Calculated properties

Sc$_4$Ir$_2$Cu(0001) surface in R$\bar{3}$m, top layer Sc, then Ir / DFT (r2SCAN) / E$_{vac}$ − E$_F$ 2.8 eV
PdAuIn$_2$(0001) surface in P$\bar{3}$m1, top layer Au, then In / DFT (r2SCAN) / E$_{vac}$ − E$_F$ 4.7 eV
Ca$_2$MnGaO$_5$(100) surface in Ima2, top layer O, then Ca / DFT (r2SCAN) / E$_{vac}$ − E$_F$ 2.5 eV
CaCu$_4$Al$_8$(101) surface in I4/mmm, top layer Al, then Cu$_2$Al$_2$ / DFT (r2SCAN) / E$_{vac}$ − E$_F$ 4.4 eV
Mn$_2$Co$_{21}$B$_6$(111) surface in Fm$\bar{3}$m, top layer 7 Co, then Co / DFT (r2SCAN) / E$_{vac}$ − E$_F$ 4.8 eV
Y3P2Se in P-3m1, (0001) surface, ending in half a plane of Se over Y / DFT (r2SCAN) / E$_{vac}$ − E$_F$ 4.4 eV
Sm2Mn12P7 in P-6, (21-30) surface, ending in Mn over P (out of MnP), Mn (out of MnP) and Mn / DFT (r2SCAN) / E$_{vac}$ − E$_F$ 3.3 eV
CrB-type PrNi(001) surface, top layer PrNi, then PrNi / DFT (r2SCAN) / E$_{vac}$ − E$_F$ 3.1 eV
Hf$_2$TiPd$_4$As$_4$(100) surface in Pm, top layer Pd, then As, As, Pd, Hf, Hf, Pd, As, As, Pd and Ti / DFT (r2SCAN) / E$_{vac}$ − E$_F$ 5.0 eV
Hf2AlGe3 in Amm2, (102) surface, ending in Ge over Al / DFT (r2SCAN) / E$_{vac}$ − E$_F$ 4.5 eV
EuGa(100) surface in C2/m, top layer Eu, then Eu and 2 Ga / DFT (r2SCAN) / E$_{vac}$ − E$_F$ 2.6 eV
YAg$_2$Zn$_3$(10$\bar{1}$1) surface in P6/mmm, top layer Ag, then Zn / DFT (r2SCAN) / E$_{vac}$ − E$_F$ 4.1 eV
CaMgNi4 in F-43m, (100) surface, ending in 2 Ni over Mg / DFT (r2SCAN) / E$_{vac}$ − E$_F$ 4.2 eV
C14 TiZn$_2$(10$\bar{1}$1) surface, top layer half a layer of Zn, then 2 Zn / DFT (r2SCAN) / E$_{vac}$ − E$_F$ 4.3 eV
Mg3ZnIn2 in P4/mmm, (001) surface, ending in In over Mg / DFT (r2SCAN) / E$_{vac}$ − E$_F$ 4.3 eV
rhombohedral Ni$_3$S$_2$(01$\bar{1}$2) surface, top layer half a layer of Ni, then Ni and 2 S / DFT (r2SCAN) / E$_{vac}$ − E$_F$ 5.3 eV
Pt$_3$Ge(11$\bar{1}$) surface in C2/m, top layer Pt, then PtGe / DFT (r2SCAN) / E$_{vac}$ − E$_F$ 5.3 eV
SrAgAl$_6$(001) surface in P4/mmm, top layer Al, then 2 Al / DFT (r2SCAN) / E$_{vac}$ − E$_F$ 4.3 eV
URh2Ge2 in I4/mmm, (103) surface, ending in Rh over Ge / DFT (r2SCAN) / E$_{vac}$ − E$_F$ 4.1 eV
Bi$_2$IrO$_6$(100) surface in Pc, top layer half a layer of O, then O, Ir, O, O and Bi / DFT (r2SCAN) / E$_{vac}$ − E$_F$ 6.6 eV
AuTe2Cl(001) surface in Cmcm, Te termination above AuCl / r2SCAN+rVV10 / E$_{vac}$ − E$_F$ 5.6 eV
HfNiCuSi$_2$(001) surface in I$\bar{4}$m2, top layer half a layer of Si, then Hf / DFT (r2SCAN) / E$_{vac}$ − E$_F$ 4.8 eV
LaMnIrSi2 in I-4m2, (001) surface, ending in half a plane of La over Si / DFT (r2SCAN) / E$_{vac}$ − E$_F$ 1.9 eV
ZrGe(100) surface in Pnma, top layer Zr, then Ge / DFT (r2SCAN) / E$_{vac}$ − E$_F$ 2.7 eV
Nb$_3$Cr$_3$N(110) surface in Fd$\bar{3}$m, top layer 2 Nb, then CrN / DFT (r2SCAN) / E$_{vac}$ − E$_F$ 3.9 eV
Co3Ge4 in C2/m, (100) surface, ending in half a plane of Ge over Ge and Co / DFT (r2SCAN) / E$_{vac}$ − E$_F$ 4.7 eV
YCu4Al8 in I4/mmm, (100) surface, ending in Al over Al and 4 Cu / DFT (r2SCAN) / E$_{vac}$ − E$_F$ 4.4 eV
La3Cu4P4O2 in I4/mmm, (001) surface, ending in 2 Cu over P / DFT (r2SCAN) / E$_{vac}$ − E$_F$ 4.2 eV
ZrCu(110) surface in Cm, top layer Zr, then Cu and Zr / DFT (r2SCAN) / E$_{vac}$ − E$_F$ 4.0 eV
Sb in Pm-3m, (110) surface, ending in half a plane of Sb over Sb / r2SCAN+rVV10 / E$_{vac}$ − E$_F$ 4.4 eV; vs experimental value: Sb (rhombohedral, R-3m): work function 4.6 eV
Zr3InC in Cmcm, (011) surface, ending in Zr over Zr and Zr / DFT (r2SCAN) / E$_{vac}$ − E$_F$ 3.6 eV
Mo$_6$Fe$_7$ μ phase(0001) surface, top layer Mo, then Fe / DFT (r2SCAN) / E$_{vac}$ − E$_F$ 4.5 eV